CrBr2 (space group C2/m) by r2SCAN+rVV10 → E_form -0.99 eV per atom; vs experiment: formation enthalpy -302.1 kJ/mol (monoclinic, 298 K)
Na₃Sb₃O₈ (space group P3̄) by r2SCAN → E_form -1.45 eV per atom
Pd₉Al (space group Cmmm) by PBE → E_form -0.27 eV per atom
KLaHf₂O₆ (space group I4̄2m) by r2SCAN → E_form -3.52 eV per atom
Ta3Os (space group Pm-3n) by r2SCAN → E_form -0.37 eV per atom
BaPd₂Zn₂ (space group I4/mmm) by r2SCAN → E_form -0.53 eV per atom
SbBO4 (space group I41/a) by r2SCAN → E_form -1.65 eV per atom
NiHf₂Te₂ (space group P3̄m1) by r2SCAN+rVV10 → E_form -0.47 eV per atom
NbO (space group Pm-3m) by PBEsol → E_form -2.12 eV per atom; vs experiment: formation enthalpy -406 kJ/mol (298 K)
Li₂ZnB₂O₅ (space group P2₁/c) by HSE06 → E_form -2.27 eV per atom
Mn₂(BF₄)F₃ (space group C2) by HSE06 → E_form -2.94 eV per atom
Ni2P (space group Fm-3m) by PBE → E_form -0.51 eV per atom; vs experiment: Ni2P (P-62m): formation enthalpy -44 kcal/mol, or -0.636 eV/atom (298 K)
ZrVI₆ (space group R3) by r2SCAN+rVV10 → E_form -0.99 eV per atom
WReB (space group P6222), no spin by r2SCAN → E_form -0.25 eV per atom
TlCuHfSe₃ (space group Cmcm) by r2SCAN+rVV10 → E_form -0.99 eV per atom
ScNiP (space group P6̄2m) by PBE → E_form -1.18 eV per atom
RbTlTe₂ (space group I4̄) by r2SCAN+rVV10 → E_form -0.64 eV per atom
K2Ba(O2)2 (space group C2/m) by r2SCAN → E_form -1.55 eV per atom
Mg₂In₆Bi (space group P3̄1m) by PBE → E_form -0.02 eV per atom
BaYAgSe₃ (space group Cmcm) by r2SCAN+rVV10 → E_form -1.82 eV per atom
VRh₂Pd₂ (space group Cmmm) by r2SCAN → E_form -0.28 eV per atom
Na₂AuAs (space group Cmcm) by PBE → E_form -0.50 eV per atom
Cd₃ZnS₄ (space group P4̄3m) by r2SCAN → E_form -0.84 eV per atom
EuTaO4 (space group P2/c) by r2SCAN → E_form -3.25 eV per atom
ZrTaRu₂ (space group Fm3̄m) by r2SCAN → E_form -0.53 eV per atom
germanium (Ge) (space group I4/mmm) by r2SCAN → E_form 0.30 eV per atom
RbMnN₂ (space group Fd3̄m) by r2SCAN → E_form -0.34 eV per atom
Fe₃(H₂PO₄)(PO₄)(OH)₅·H₂O (space group Cm) by r2SCAN+U+rVV10 → E_form -1.59 eV per atom
Ba₄Ni₃O₉ (space group P6̄m2) by r2SCAN+U → E_form -1.97 eV per atom
Mn5O8 (space group R-3m) by r2SCAN+U → E_form -1.97 eV per atom
Ca2YMo3O8 (space group R-3m) by r2SCAN+U → E_form -2.68 eV per atom
RbNbTeO₆ (space group P312) by r2SCAN+rVV10 → E_form -2.01 eV per atom